PBE gives Ge2 La1 Pd2 in #139 (at 2 GPa) a density of states N(E) averaged over approximately EF ± 0.2 eV of 0.559 states/eV per atom. PET-OMat-S (machine-learned potential) gives ordered Ta₀.₅Nb₀.₅N in #44 (Imm2 chemical order, 75% hetero-pairs) a relative energy vs. the Imm2 ordering with 58% heteroatomic pairs of -0.460 meV/atom.